Compound & Symmetry & Case & Theory & Remark & Result \\
\hline
Rb4Hg2O & C2/m & (110)-oriented surface, 12.4 Å thick layer & GGA-PBEsol & - & density of states N(E) averaged over approximately EF ± 0.2 eV 0.439 states/eV per atom \\
germanium carbide & P2/m & two-dimensional structure, 2-layer slab & rVV10 & - & cleavage energy 0.47 J/m² \\
MnFe7 & I4/mmm & (100)-oriented surface, 3.9 Å thick layer & GGA-PBEsol & doubtful & work function Φ 4.89 eV \\
ZnSnAsSb & I212121 & Al_{Sn}, 1 in every 8 substituted & r²SCAN & - & substitution energy -0.37 eV \\
TaNb3Ti2C6 & C2/m & - & GGA-PBEsol & - & E_f -0.77 eV atom⁻¹ \\
InGa7As3Sb5 & Pm & P_{Sb} (site 5 of 5), 1 in every 10 substituted & HSE & - & computed widest gap in the density of states around EF 0.282 eV; computed HOMO-LUMO gap 0.282 eV \\
Cs2CaCl2I2 & I4/mmm & Br_{I}, 1 in every 10 substituted & r²SCAN & - & substitution energy -0.49 eV \\
YPd4P2 & P42/mnm & neutral Pd-on-P antisite, 28-atom cell, from the pure elements & SevenNet-l3i5 (machine-learned potential) & - & defect formation enthalpy ΔHf 1.13 eV \\
wurtz-stannite MgCu2SiSe4 & - & Au_{Cu}, 1 in every 8 substituted & DD-RSH-CAM & - & computed widest gap in the density of states around EF 2.681 eV; computed HOMO-LUMO gap 2.681 eV \\
AsNO & Cc & - & HSE & doubtful & directional harmonic mean hole mass ⟨1/mh*⟩⁻¹ 2.157 m_0 \\
CeCu2In & Fm-3m & neutral Cu-on-Ce antisite, 32-atom cell, from the pure elements & r²SCAN & doubtful: it includes the strain energy of another functional's geometry & defect formation enthalpy ΔHf 1.00 eV \\
TiV5Mn4 & P4/mmm & (101) surface, 11.2 Å film & HSE & - & computed energy gap 0.00 eV \\